Task: estimate the r²SCAN result for ordered Mg0.9375Cd0.0625 (P-6m2, no. 187).
Answer: formation energy per atom -0.01 eV/atom

Q: What does r²SCAN give for the (110) surface plane of MoMn8Ni9Al18 (C2/m, no. 12)?
A: The surface energy is 1.90 J m-2.

Task: estimate the r²SCAN result for the (121) surface of SrAg2 (Imma).
Answer: WF 2.98 eV

Q: What does r²SCAN+rVV10 give for Hg2SnS2Br2 (P21/c, no. 14)?
A: The formation energy per atom is -0.50 eV/atom.

Task: estimate the r²SCAN+rVV10 result for ZrBi2 (Pnnm, no. 58).
Answer: atomic volume 26.9 Å^3/atom

Task: estimate the the study of doping limits (r²SCAN+rVV10, against HSE06's band edges) result for Ag2HgSnTe2S2 (P1, no. 1).
Answer: lowest Fermi level attainable by p-type doping, referenced to the VBM 0.20 eV and CBM energy minus n-type Fermi-level pinning energy 0.03 eV

Q: What does r²SCAN give for Rb2MgCl4 (I4/mmm)?
A: The atomic volume is 28.9 Å^3/atom.

Q: What does r²SCAN+U give for Li3Cr2(PO4)2F2 (P-1, no. 2)?
A: The formation energy per atom is -2.61 eV/atom.

Task: estimate the r²SCAN+rVV10 result for stannite-type Cu2CdSiTe4.
Answer: bulk modulus B 57 GPa

Q: What does r²SCAN give for the (100) surface of YMoN3 (C2/c)?
A: The surface energy is 1.59 J m-2.

Q: What does r²SCAN give for a S interstitial defect (S(i)) in ScIrO4 (P21/c, no. 14) (remark: with the framework broken)?
A: The binding energy of a single interstitial S atom is -0.42 eV.

Task: estimate the r²SCAN result for the (010) surface of MgNb2O6 (Pbcn).
Answer: surface energy 1.05 J m-2

Task: estimate the r²SCAN result for Ti5NbC3 (C2/m, no. 12).
Answer: formation energy per atom -0.71 eV/atom

Task: estimate the LDA result for Zr9W4B (P63/mmc).
Answer: shear modulus G 45 GPa and modulus of elasticity 123 GPa

Task: estimate the r²SCAN result for Ga2GeO5 (Pnnm, no. 58).
Answer: interband spacing to the next-higher band at the electron band edge 2.97 eV, closest approach in energy of the top valence band to the next lower band around the VBM 0.00 eV, hole effective mass in the lightest direction 3.01 m₀, mh* along the heaviest direction 17.41 m₀, energy separation between the VBM and the opposite-spin valence band edge 0.00 eV and energy separation between the highest and second-highest valence bands at the VBM k-point 0.16 eV

Q: What does r²SCAN+U give for BiZnVO5 (P21/c)?
A: The shear modulus G is 34 GPa and the modulus of elasticity is 88 GPa.

Q: What does r²SCAN+rVV10 give for the (10-14) surface plane of InSnTe2 (R-3m, no. 166)?
A: The WF is 4.45 eV.

Task: estimate the r²SCAN result for PrMg2Ni9 (R-3m, no. 166).
Answer: shear modulus G 68 GPa and modulus of elasticity 175 GPa

Q: What does r²SCAN give for the (101) surface plane of HfIn (P4/mmm, no. 123) (remark: on (101), with the saddle 0.39 eV below the gas)?
A: The ΔE‡_diss from H2O(g) (r²SCAN) is 0.00 eV.

Q: What does r²SCAN+rVV10 give for the (100) surface plane of BiInS (C2/m, no. 12)?
A: The semi-local DFT electron affinity (EA) is 4.27 eV and the ionisation potential from a semi-local functional is 4.83 eV.

Q: What does r²SCAN give for the (10-1) surface of Ag18PdN6Se5O18 (P1)?
A: The surface energy is 0.49 J m-2.

Q: What does G0W0@HSE06 give for TlYTe4 (P4/nbm, no. 125) (start: HSE06)?
A: The minimum direct energy gap Eg from HSE06-based G₀W₀ is 1.87 eV and the difference between the lowest direct and fundamental band gaps (E_dir − Eg) from G₀W₀ on top of HSE06 is 1.05 eV.

Q: What does PBEsol give for α-gallia (R-3c, no. 167)?
A: The magnetic moment is 0.00 μ_B/atom.

Task: estimate the r²SCAN result for the (311) surface plane of spinel cadmium dichromium tetraoxide (Fd-3m, no. 227).
Answer: surface energy 1.66 J m-2